Ir4Zn3Sn [I4/mmm] / hybrid DFT (HSE06) / density of states within about 0.2 eV of the Fermi level 0.187 states/eV per atom / shear modulus (Hill average) 103.5 GPa / Young's modulus (Hill average) 269.5 GPa / elastic constant C11 377.9 GPa / elastic constant C12 127.5 GPa / elastic constant C13 173.1 GPa
Co1 Cu1 Sb1 [F-43m] / DFT (r2SCAN) / density of states within about 0.2 eV of the Fermi level 0.876 states/eV per atom / mean Fermi velocity 4.644 10⁵ m/s / elastic constant C11 117.0 GPa / elastic constant C12 121.6 GPa / elastic constant C44 16.43 GPa